{"compound": "orthorhombic lanthanum scandate", "space_group": "#62", "system": "neutral Sc vacancy, 40 atoms per supercell, pure elements as reference", "method": "r2SCAN meta-GGA", "remark": "doubtful: it includes the strain energy of another functional's geometry", "formation energy [eV]": 14.66}
{"compound": "InN", "space_group": "F-43m", "system": "neutral In vacancy, 32-atom cell, In-rich", "method": "DFT-LDA", "remark": "doubtful: it includes the strain energy of another functional's geometry", "formation energy [eV]": 6.89}
{"compound": "B3N2P", "space_group": "P3m1", "system": "neutral B vacancy (next to 3 N), 24-atom cell, from the pure elements", "method": "r2SCAN+rVV10", "remark": "doubtful: it includes the strain energy of another functional's geometry", "formation energy [eV]": 3.34}
{"compound": "iridium platinum silicide IrPtSi2", "space_group": "#11", "system": "neutral Ir vacancy, 32 atoms per supercell, pure elements as reference", "method": "PET-OMAD-S (machine-learned potential)", "formation energy [eV]": 2.14}
{"compound": "rhombohedral boron nitride", "system": "neutral B vacancy, supercell of 32 atoms, under boron-rich conditions", "method": "DFT-LDA", "remark": "doubtful: it includes the strain energy of another functional's geometry", "formation energy [eV]": 10.41}
{"compound": "TaNbC", "space_group": "C2/m", "system": "neutral C vacancy, under +1.5% of biaxial strain in the (11-20) plane, 24-atom cell, from the pure elements", "method": "r2SCAN+D3(BJ)+SOC", "remark": "doubtful: it includes the strain energy of another functional's geometry", "formation energy [eV]": 3.53}
{"compound": "ordered CdS0.6Se0.4", "space_group": "#8", "system": "neutral Cd vacancy (site 1 of 5), 30 atoms per supercell, pure elements as reference", "method": "PET-OMat-S+D3(BJ) (machine-learned potential)", "formation energy [eV]": 3.65}
{"compound": "ruthenium", "space_group": "#225", "system": "neutral Ru self-interstitial, 27 atoms per supercell, pure elements as reference", "method": "EAM (force field)", "formation energy [eV]": 4.29}
{"compound": "zinc-blende Si0.5Ge0.5", "system": "neutral H in an interstitial position, supercell of 54 atoms, under germanium-rich conditions", "method": "GGA-PBE", "formation energy [eV]": 1.49}
{"compound": "molybdenum arsenide Mo5As4", "space_group": "#87", "system": "neutral As vacancy, supercell of 27 atoms, under molybdenum-rich conditions", "method": "r2SCAN meta-GGA", "formation energy [eV]": 2.31}
{"compound": "Ge2N4Si", "space_group": "#9", "system": "neutral Ge antisite on the Si site, 28 atoms per supercell, pure elements as reference", "method": "DFT-LDA", "remark": "doubtful: it includes the strain energy of another functional's geometry", "formation energy [eV]": 2.00}
{"compound": "TiMoS3Se", "space_group": "P3m1", "system": "neutral Se vacancy, 24-atom cell, from the pure elements", "method": "r2SCAN+D3(BJ)", "formation energy [eV]": 1.22}